C, Ga hopping between interstitial positions, diamond-cubic, singly positive by RPA+ on HSE06's orbitals (remark: In earlier runs, with structures that HSE06 relaxed itself, its barrier was 3.43 eV, so r2SCAN's may not suit this or the later methods) => energy barrier to migration along [0 1 1] 3.34 eV
ZnO (space group P6_3mc), N hopping between interstitial positions, wurtzite, singly positive, unpaired electrons: 2 by HSE06 => 3D migration barrier 3.17 eV
ZnS (space group F-43m), Ge hopping between interstitial positions, zinc-blende, doubly positive by HSE06 (remark: The lowest form's or the saddle's largest moves, in the smaller cell and then in HSE06, add up to over 0.8 Å, so HSE06's value is less sure) => 3D migration barrier 0.48 eV
GaN (space group P6_3mc), diffusion of N-site O via N vacancies, wurtzite, doubly positive by HSE06 (remark: The guest and the vacancy have formal charges of one sign, so they may repel, and be kept together only by the definition) => migration barrier within the (0 0 1) plane 4.07 eV, maximum saddle-point energy of jumps in which the solute moves 3.94 eV